Compound; System; Method; Remark; Result
hydroxylated α-cristobalite SiO2(101) (4.9 single silanols/nm²); bis(cyclopentadienyl)ruthenium adsorbed, cell footprint 1.63 nm², gas pressure set to 10 Pa; transition-state theory on rev-vdW-DF2//r²SCAN+rVV10; not checked against measurements; log10 θ_eq of the intact molecule at 250 °C, neglecting reactions -6.9
H/Ru(0001) (θ = 1 ML, fcc hollows); MoOCl4 adsorbed, cell footprint 1.01 nm², gas pressure set to 10 Pa; transition-state theory on rev-vdW-DF2//r²SCAN+rVV10; "not checked against measurements; another reaction may be faster; crowded by its periodic images; the adsorbed molecule is an ion"; log10 θ_eq of the intact molecule at 250 °C, neglecting reactions -5.6
bare (110) face of copper; "MoCl5 adsorbed on a full inhibitor layer of (dimethylamino)trimethylsilane (bound by SiMe3(NMe2) → SiC5H14N* + ½ H2; 1.9 per nm²), cell footprint 1.08 nm², gas pressure set to 10 Pa"; transition-state theory on r²SCAN+rVV10; "not checked against measurements; the inhibitors move aside, over an unknown barrier; with estimated vibrations"; log10 θ_eq of the intact molecule at 400 °C, neglecting reactions 0.0
a-HfO2 with an OH site density of 6.7 sites/nm²; "trimethylgallium adsorbed on a full inhibitor layer of (dimethylamino)trimethylsilane (bound by SiMe3(NMe2) + H* → SiC3H9* + C2H7N; 2.5 per nm²), less one molecule per cell,, cell footprint 1.19 nm², gas pressure set to 10 Pa"; transition-state theory on rev-vdW-DF2//r²SCAN+rVV10; "not checked against measurements; one patch of a glass that a learned potential made; with estimated vibrations"; log10 θ_eq of the intact molecule at 250 °C, neglecting reactions -7.5
bare TiN(100); "Mo(CO)6 adsorbed on a full inhibitor layer of aniline (bound by aniline → C6H6N* + ½ H2; 4.5 per nm²), 1.78 nm² cell, gas at 10 Pa"; transition-state theory on rev-vdW-DF2//r²SCAN+rVV10; "not checked against measurements; with estimated vibrations"; log10 θ_eq of the intact molecule at 250 °C, neglecting reactions -11.0
bare (110) face of tungsten; "tetrakis(dimethylamido)hafnium adsorbed on a full inhibitor layer of CF3C2H4SH (bound by CF3C2H4SH → C3H4SF3* + ½ H2; 6.1 per nm²), less one molecule per cell,, cell footprint 1.48 nm², gas pressure set to 10 Pa"; transition-state theory on rev-vdW-DF2//r²SCAN+rVV10; "not checked against measurements; the reference layer relaxed to a lower form; with estimated vibrations"; log10 θ_eq of the intact molecule at 250 °C, neglecting reactions -11.4